DFT results

When Cs3NiO2(O2) (#2) is calculated with r2SCAN+U, the ρ_calc is 4.53 g/cm^3 and the E_hull (compound itself excluded from the hull) is 47 meV per atom.

We ran r2SCAN+rVV10 on Cs2AlOHF5 (#14) and found that its ρ_calc is 4.06 g/cm^3, its E_hull (compound itself excluded from the hull) is 53 meV per atom and its E_coh is 4.45 eV atom⁻¹.

We ran r2SCAN+rVV10 on InSiPS (#1) and found that its ρ_calc is 3.75 g/cm^3, its E_hull (compound itself excluded from the hull) is 84 meV per atom and its E_coh is 3.90 eV atom⁻¹.

When the nickel fluoride Ni2F5 (#15) is calculated with r2SCAN+U, the ρ_calc is 4.52 g/cm^3 and the E_hull (compound itself excluded from the hull) is 69 meV per atom.

We ran r²SCAN on Zr3Nb5Cu4 intermetallic (#123) and found that its ρ_calc is 8.04 g/cm^3, its E_hull (compound itself excluded from the hull) is 40 meV per atom, its E_coh is 5.45 eV atom⁻¹ and its DOS at the Fermi level is 0.85 per eV per atom.

When 2H-BaNiO3 (P63/mmc) is calculated with r²SCAN, the ρ_calc is 6.13 g/cm^3 and the E_coh is 5.00 eV atom⁻¹.

We ran r²SCAN on the barium beryllium titanium oxide Ba2Be2TiO6 (#166) and found that its ρ_calc is 5.27 g/cm^3 and its E_coh is 6.14 eV atom⁻¹.

When the tin arsenide SnAs (#194) is calculated with r²SCAN, the ρ_calc is 6.65 g/cm^3, the E_coh is 3.07 eV atom⁻¹ and the DOS at the Fermi level is 0.24 per eV per atom.